How well do first-principles methods describe W2C (Pbcn)?

Resistivity at 300 K: calculated: PBEsol + SOC 40 μΩ cm; the Boltzmann equation for a metal (on r2SCAN's electron-phonon coupling, with PBEsol's spin-orbit correction) 45.88 μΩ cm; r2SCAN 33 μΩ cm | measured: 76 μΩ cm (orthorhombic)
Band gap: calculated: revTPSS 0.00 eV; PBEsol 0.00 eV; rev-vdW-DF2 0.00 eV; OFR2 0.00 eV; PW91 0.00 eV; RPBE 0.00 eV; MS2 0.00 eV; WC 0.00 eV; LDA 0.00 eV; PBE 0.00 eV; AM05 0.00 eV; LAK 0.00 eV; r2SCAN 0.00 eV; HSE06 0.00 eV | measured: 0 eV (orthorhombic, metallic, no gap)
Thermal expansion at 300 K: calculated: r2SCAN 5.1 10⁻⁶/K | measured: 5.8 10⁻⁶/K (orthorhombic)